First-principles data

Calculations on dissolved Au in Nb$_{4}$N$_{3}$ (I4/mmm, tetragonal) (chemical potentials bounded by the elemental phases or spontaneous vacancy formation, competing compounds not considered) with RPBE on r²SCAN geometries (remark: the same calculation in r2SCAN missed its lab check; this route is in doubt) yield an equilibrium E$_{a}$ for Nb-vacancy-assisted diffusion from the ground-state site, Nb-rich of 4.32 eV and an equilibrium activation energy for diffusion by the Nb vacancy mechanism, relative to its most stable site (N-rich limit) of 2.95 eV.
Calculations on dissolved Ta in Nb$_{2}$N (niobium subnitride) (P$\bar{3}$1m, trigonal) (chemical potentials bounded by the elemental phases or spontaneous vacancy formation, competing compounds not considered) with r2SCAN (remark: this method missed its lab check) yield an equilibrium E$_{a}$ for Nb-vacancy-assisted diffusion from the ground-state site, Nb-rich of 6.37 eV and an equilibrium activation energy for diffusion by the Nb vacancy mechanism, relative to its most stable site (N-rich limit) of 4.79 eV.